{"formula": "PuGe", "sg": "#62", "xc": "GGA-PBEsol", "longitudinal wave velocity of the polycrystalline aggregate [km s⁻¹]": 3.035, "S-wave velocity of the polycrystalline material [km s⁻¹]": 1.579, "Debye temperature derived from elastic moduli [K]": 187.5}
{"formula": "TaMo3", "sg": "Fm-3m", "xc": "PET-OMat-S (machine-learned potential)", "longitudinal wave velocity of the polycrystalline aggregate [km s⁻¹]": 5.520, "S-wave velocity of the polycrystalline material [km s⁻¹]": 2.834, "Debye temperature derived from elastic moduli [K]": 372.7}
{"formula": "FeSn2", "sg": "#70", "xc": "r²SCAN", "longitudinal wave velocity of the polycrystalline aggregate [km s⁻¹]": 4.008, "S-wave velocity of the polycrystalline material [km s⁻¹]": 2.216, "Debye temperature derived from elastic moduli [K]": 272.2}
{"formula": "BaTaO3", "sg": "#221", "xc": "SevenNet-l3i5 (machine-learned potential)", "longitudinal wave velocity of the polycrystalline aggregate [km s⁻¹]": 5.763, "S-wave velocity of the polycrystalline material [km s⁻¹]": 3.001, "Debye temperature derived from elastic moduli [K]": 413.9}